Formula & Symmetry & Case & Functional & Remark & Lowest mode-I Griffith critical stress intensity KG among all crack-front directions [MPa m^0.5] & Mode I critical stress intensity factor from the Griffith criterion, maximized over crack-front directions [MPa m^0.5] \\
\hline
PbS & #225 & decohesion between adjacent (111) planes & DFT-r2SCAN & this method missed its lab check; may depend on the slab's thickness; leaves out plastic flow and lattice trapping & 0.247 & 0.25 \\
Co & P63/mmc & cleavage on the (11-20) plane & DFT-PBEsol & this method missed its lab check; leaves out plastic flow and lattice trapping & 1.40 & 1.44 \\